With PBEsol ΔSCF on r2SCAN+rVV10 geometries, we obtain for a surface W atom (bonded to H, O and 10 W; 1.2 Å below the adsorbate-free surface's top heavy atom) beside the adsorbed product of the step SiH3(NiPr2) → SiH3* + NiPr2* on 0.5 ML O(3-fold hollow)/W(110)-(2×1) (surface concentration Γ = 0.88 nm⁻²) (remark: its lab check passed, but had no case like this; the product may have lower forms) a W 4f7/2 binding energy (referenced to the Fermi level, calibrated to one measured line) of 31.42 eV and a W 4f7/2 relative binding energy (substrate line set to zero) of 0.03 eV.
Calculations on a W atom (bonded to 1 H at 1.85 Å and 10 W at 2.70 to 3.24 Å; bonded to the added H; 3.1 Å into the electrode from the electrode's outer plane that the polarization points towards) at interstitial H (3.0 Å into the electrode from the electrode's outer plane that the polarization points towards) in a stack of W(001)/Hf0.5Zr0.5O2/W(001) heterostructure with Hf0.5Zr0.5O2 in the orthorhombic phase with LAK ΔSCF on r2SCAN geometries (remark: atoms' shifts narrowly missed their lab check; one small model of the interface) yield a W 4f7/2 BE (vs. E_F, calibrated to one measured line) of 31.12 eV and a W 4f CLS vs. the average BE in the defect-free electrode interior of 0.11 eV.